First-principles data

At the the study of adsorption in HSE06 (starting from r2SCAN's structures) level, the (001) surface of NbGeSb [P4/nmm] shows an adsorption energy E_ads of H at the HSE06 level of 0.14 eV. At the the study of adsorption in HSE06 (starting from r2SCAN's structures) level, the (001) surface of LiHf3N4 [I4/mmm] shows an adsorption energy E_ads of H at the HSE06 level of -0.408 eV. According to the study of adsorption in HSE06 (starting from r2SCAN's structures), the (103) face of NbAs [I41md] has an adsorption energy E_ads of H at the HSE06 level of -0.83 eV. According to the study of adsorption in HSE06 (starting from r2SCAN's structures), the (110) face of Cr2Ti4Ge5 [Ibam] has an adsorption energy E_ads of H at the HSE06 level of -0.494 eV. At the the study of adsorption in HSE06 (starting from r2SCAN's structures) level, the (001) surface of YAu3Ga [Pnma] shows an adsorption energy E_ads of H at the HSE06 level of -0.14 eV, a CO adsorption energy (HSE06) of -0.60 eV and a HSE06 adsorption energy of H relative to that of CO of 0.46 eV. At the the study of adsorption in HSE06 (starting from r2SCAN+rVV10's structures) level, the (20-1) face of 1T''-NbTe2 shows an adsorption energy E_ads of H at the HSE06 level of 0.21 eV. According to the study of adsorption in HSE06 (starting from r2SCAN's structures), the (130) face of CaTi2O4-type Fe3O4 has an adsorption energy E_ads of H at the HSE06 level of -0.67 eV. At the the study of adsorption in HSE06 (starting from r2SCAN's structures) level, the (0001) face of Zr2O [P312] (remark: on one of two sides that nearly tie) shows an adsorption energy E_ads of H at the HSE06 level of -1.12 eV. According to the study of adsorption in HSE06 (starting from r2SCAN's structures), the (010) face of Zn3SeS2 [Cc] has an adsorption energy E_ads of H at the HSE06 level of 1.75 eV. According to the study of adsorption in HSE06 (starting from r2SCAN's structures), the (100) surface of Zr4BN3 [Pm-3m] has an adsorption energy E_ads of H at the HSE06 level of -0.44 eV. At the the study of adsorption in HSE06 (starting from r2SCAN's structures) level, the (001) face of Mo2VTi2 [I4/mmm] shows an adsorption energy E_ads of H at the HSE06 level of -0.87 eV, an adsorption energy E_ads of N at the HSE06 level of -3.16 eV and a HSE06 adsorption energy difference ΔE_H* − ΔE_N* of 2.29 eV. According to the study of adsorption in HSE06 (starting from r2SCAN's structures), the (110) surface of AgHg2AlS4 [I-42m] (slab: large) has an adsorption energy E_ads of H at the HSE06 level of 0.41 eV.